DFT results

compound & space group & system & functional & result \\
\hline
Sn5SSe4 & C2/m & at 3 GPa & DFT (PBEsol) & reflectance at 589 nm 66.32 %; refractive index at 589 nm 4.684; extinction coefficient at 589 nm 4.829; refractive index at 193 nm 1.090; extinction coefficient at 193 nm 1.741 \\
Ga$_4$PAsSb$_2$ & Amm2 & P = 0.5 GPa & DFT (PBEsol) & reflectance at 589 nm 41.21 %; refractive index at 589 nm 4.225; extinction coefficient at 589 nm 1.202; refractive index at 193 nm 0.909; extinction coefficient at 193 nm 2.490 \\
AgCu$_5$P & P4/mmm & - & DFT (PBEsol) & reflectance at 589 nm 64.19 %; refractive index at 589 nm 1.920; extinction coefficient at 589 nm 3.594; refractive index at 193 nm 1.238; extinction coefficient at 193 nm 1.650 \\
Ti$_3$FeO$_6$ & Cmc2$_1$ & - & DFT (PBEsol) & reflectance at 589 nm 33.14 %; refractive index at 589 nm 2.729; extinction coefficient at 589 nm 1.556; refractive index at 193 nm 2.689; extinction coefficient at 193 nm 1.672 \\
BaYCuNiO5 & P4mm & - & revTPSS & reflectance at 589 nm 42.07 %; refractive index at 589 nm 1.338; extinction coefficient at 589 nm 1.942; refractive index at 193 nm 2.037; extinction coefficient at 193 nm 0.675 \\
Ti$_2$SnO & P6$_3$/mmc & - & r2SCAN meta-GGA & reflectance at 589 nm 53.48 %; refractive index at 589 nm 2.529; extinction coefficient at 589 nm 3.048; refractive index at 193 nm 0.950; extinction coefficient at 193 nm 2.364 \\
EuCu$_2$Si$_2$ & I4/mmm & P = 16 GPa & DFT (PBEsol) & reflectance at 589 nm 44.11 %; refractive index at 589 nm 2.728; extinction coefficient at 589 nm 2.372; refractive index at 193 nm 1.779; extinction coefficient at 193 nm 2.164 \\
Ta$_2$Cu$_3$ & P4/nmm & - & DFT-LDA & reflectance at 589 nm 52.78 %; refractive index at 589 nm 2.225; extinction coefficient at 589 nm 2.906; refractive index at 193 nm 1.339; extinction coefficient at 193 nm 2.212 \\
NbCrIr$_6$ & P4/mmm & - & DFT (PBEsol) & reflectance at 589 nm 65.31 %; refractive index at 589 nm 4.593; extinction coefficient at 589 nm 4.656; refractive index at 193 nm 1.035; extinction coefficient at 193 nm 2.279 \\
Cu2HgSnTe4 & I-4 & - & r2SCAN meta-GGA & reflectance at 589 nm 36.73 %; refractive index at 589 nm 3.414; extinction coefficient at 589 nm 1.450; refractive index at 193 nm 1.520; extinction coefficient at 193 nm 2.118 \\
Pt$_3$Pd$_2$Cu & P$\bar{3}$m1 & P = 9 GPa & r2SCAN meta-GGA & reflectance at 589 nm 73.75 %; refractive index at 589 nm 1.976; extinction coefficient at 589 nm 4.610; refractive index at 193 nm 1.270; extinction coefficient at 193 nm 1.486 \\
CdHg$_3$Zn$_3$Se$_7$ & R3m & - & DFT (PBEsol) & reflectance at 589 nm 31.22 %; refractive index at 589 nm 3.346; extinction coefficient at 589 nm 0.756; refractive index at 193 nm 1.991; extinction coefficient at 193 nm 1.729 \\
Pb$_2$ZrSnO$_6$ & P4/mmm & - & G0W0+BSE & reflectance at 589 nm 20.80 %; refractive index at 589 nm 2.677 \\
Ti$_3$Fe$_4$Ga & P4/mmm & under biaxial strain of +3% in the (001) plane & DFT (PBEsol) & reflectance at 589 nm 59.08 %; refractive index at 589 nm 4.573; extinction coefficient at 589 nm 3.693; refractive index at 193 nm 1.165; extinction coefficient at 193 nm 2.188 \\
2H-WTe2 & P63/mmc & +0.75% uniaxial strain along [11-20] & r²SCAN+rVV10 & reflectance at 589 nm 42.55 %; refractive index at 589 nm 4.449; extinction coefficient at 589 nm 1.133; refractive index at 193 nm 1.408; extinction coefficient at 193 nm 2.091 \\
TaCu & Pm$\bar{3}$m & - & r2SCAN meta-GGA & reflectance at 589 nm 51.66 %; refractive index at 589 nm 3.143; extinction coefficient at 589 nm 2.974; refractive index at 193 nm 1.635; extinction coefficient at 193 nm 2.318 \\